Rb2TeSe2 (Cmc21), (110) surface, 12.7 Å film by HSE06 hybrid DFT → surface formation energy 0.15 J m⁻²
CaZnIn4 (Cmcm), (110) surface, 13.0 Å film by DFT (PBEsol) → surface formation energy 0.63 J m⁻²
PtPd2Ni4(11-20) surface (R3m), 6.6 Å film by r2SCAN meta-GGA → surface formation energy 2.01 J m⁻²
Hf2Te3(010) surface (P21/m), 9.7 Å film by r2SCAN meta-GGA → surface formation energy 0.67 J m⁻²
Ga4AlSb5 (I-4m2), (100) surface, 4.3 Å film by r2SCAN meta-GGA → surface formation energy 0.48 J m⁻²
Ni2CuIn (I4/mmm), (100) surface, 7.7 Å film by MS1 (remark: doubtful: it includes the strain energy of another functional's geometry) → surface formation energy 1.66 J m⁻²
Au2Zn2In (P4/mbm), (100) surface, 11.7 Å film by SG4 (remark: doubtful: it includes the strain energy of another functional's geometry) → surface formation energy 0.89 J m⁻²
MgZn2Te3 (I-4m2), (100) surface, 4.4 Å film by MS0 (remark: doubtful: it includes the strain energy of another functional's geometry) → surface formation energy 0.27 J m⁻²
TiRuCoGe(110) surface (F-43m), 6.3 Å film by HSE06 hybrid DFT (remark: doubtful: it includes the strain energy of another functional's geometry) → surface formation energy 2.13 J m⁻²
Ti2Se3(010) surface (P21/m), 3.5 Å film by DFT-LDA (remark: doubtful: it includes the strain energy of another functional's geometry) → surface formation energy 0.77 J m⁻²
FrOsF6(11-20) surface (R-3), 8.1 Å film by DFT (PBEsol) → surface formation energy 0.07 J m⁻²
L12 Fe3Ni(111) surface (Pm-3m), 8.0 Å film by SevenNet-l3i5 (machine-learned potential) → surface formation energy 1.46 J m⁻²
Ba2ThS6(100) surface (P42/nmc), 8.2 Å film by r2SCAN meta-GGA → surface formation energy 0.53 J m⁻²
VNi2Zn(110) surface (P4/mmm), 5.4 Å film by HISS (remark: doubtful: it includes the strain energy of another functional's geometry) → surface formation energy 2.22 J m⁻²
Sr2LaF8 (Immm), (001) surface, 6.1 Å film by PET-MAD-S 1.6 (machine-learned potential) → surface formation energy 0.82 J m⁻²
hexagonal close-packed aluminium(10-11) surface, 15.3 Å film by HSE06 hybrid DFT (remark: doubtful: it includes the strain energy of another functional's geometry) → surface formation energy 0.88 J m⁻² [lab value: Al (Fm-3m): mean surface energy = 0.98 J/m² (solid-vapor surface)]